The Niᵢ defect in rhombohedral bismuth(III) telluride was studied in r2SCAN+rVV10 (remark: a lower state may be missing), where its unpaired electron number in the q = +2 state equals 2, its unpaired electron number in the q = +1 state equals 1, its unpaired electron number in the q = 0 state equals 0.0, its m_loc(Ni), q = +2, PAW-sphere projection equals 1.08 μ_B and its m_loc(Ni), q = +1, PAW-sphere projection equals 0.69 μ_B.